Computed values

At the HSE12s level, the (001) surface of Ba2AuO4 (I4/mmm) (12.9 Å film) shows a density of states within about 0.2 eV of the Fermi energy of 0.046 states/eV per atom.
According to r²SCAN, the (100) facet of Sc3Mo4 (I4/mmm, No. 139) (4.8 Å thick film) has a density of states within about 0.2 eV of the Fermi energy of 1.421 states/eV per atom.
At the LDA level, a (100) film of Zr2Ge (about 10 Å thick) shows a density of states within about 0.2 eV of the Fermi energy of 1.130 states/eV per atom.
According to EV93, the (110) facet of RhGaSb (F-43m, No. 216) (10.8 Å thick film) has a density of states within about 0.2 eV of the Fermi energy of 0.478 states/eV per atom.